Simulation summary

Crystal; Case; Theory; Remark; Result
clean Ge(001)-(2×1) under −3.0% biaxial strain; neutral Al atom on Ge's site, 1.20 nm² simulation cell; rev-vdW-DF2//r²SCAN+rVV10; r2SCAN+rVV10 missed its lab check; "E_seg, 9th → 1st (outermost) layer (negative if favorable) -0.21 eV; energy change on moving the atom from the ninth to the second layer -0.02 eV; ΔE(9→3) between dimer rows, negative when favorable -0.16 eV; segregation energy from the ninth to the third atomic layer (under a dimer row), negative if favourable -0.08 eV; segregation energy to the 4th atomic layer from the 9th, between the dimer rows (negative = energetically favored) -0.05 eV; E_seg, 9th → 4th layer, under a dimer row (negative if favorable) 0.05 eV"
H/Ge(001)-(2×1); neutral Te atom on Ge's site, 1.28 nm² simulation cell; rev-vdW-DF2//r²SCAN+rVV10; "r2SCAN+rVV10 missed its lab check; includes a rearrangement of the surface; other bonds change too"; E_seg, 9th → 1st (outermost) layer (negative if favorable) -0.73 eV